crystal	space group	case	theory	interatomic distance of the Si-Si neighbours stretched most by the load at 0% strain in shear [Å]	interatomic distance of the Si-Si neighbours stretched most by the load at 1.4% strain in shear [Å]	interatomic distance of the Si-Si neighbours stretched most by the load at 3.5% strain in shear [Å]	interatomic distance of the Si-Si neighbours stretched most by the load at 7% strain in shear [Å]	interatomic distance of the Si-Si neighbours stretched most by the load at 10.5% strain in shear [Å]	interatomic distance of the Si-Si neighbours stretched most by the load at 14% strain in shear [Å]
Si	Fd-3m	ordered alloy with Mg on 1 of 16 Si sites, neutral Si15Mg cell of symmetry F-43m, in shear on (111) along [11-2], other stresses relaxed	DFT-r2SCAN	2.340	2.344	2.350	2.360	2.371	2.383